compound & space group & case & theory & remark & static dielectric constant \\
\hline
NaInH4 & Cmcm & - & r²SCAN+D3(BJ)-ATM & - & 7.4 \\
OsSi$_{4}$As$_{4}$ & P1, triclinic & on the lattice of OsSi4P4 & r2SCAN & - & 16.6 \\
In$_{2}$TaNbO$_{8}$ & P2, monoclinic & -0.75% biaxial strain in the (010) plane & PBEsol & - & 19.1 \\
orthorhombic ZnSiN$_{2}$ & Pna2$_{1}$, orthorhombic & -1% biaxial strain in the (001) plane & PBEsol & - & 9.5 \\
Cs$_{2}$SrPb$_{2}$Se$_{4}$ & C2/m, monoclinic & -1.5% biaxial strain in the (001) plane, other dimensions held & r2SCAN & - & 10.8 \\
IrSnTe & P2$_{1}$/c, monoclinic & - & PBEsol & doubtful & 34.1 \\
Ga$_{2}$Al$_{4}$P$_{3}$As$_{3}$ & P3m1, trigonal & - & r2SCAN & - & 10.6 \\
Cu2InGaO4 & C2/m & - & PBEsol & doubtful & 9.7 \\
CsRb$_{2}$At$_{3}$ & P$\bar{3}$m1, trigonal & +1% biaxial strain in the (0001) plane, other dimensions held & r2SCAN & - & 5.3 \\
FrAgO$_{2}$ & Cmcm, orthorhombic & - & r2SCAN & - & 7.1 \\
SiGe$_{7}$O$_{16}$ & P1, triclinic & - & r2SCAN & - & 7.0 \\
GeCO$_{2}$Cl & C2/m, monoclinic & - & r2SCAN & - & 5.5 \\